{"compound": "SiSF₈", "space_group": "No. 160", "method": "BSE on r2SCAN", "linear dichroism at the S 1s absorption edge [Mb]": 2.08, "energy of the first S K-edge peak below the conduction band minimum (BSE) [eV]": 8.1}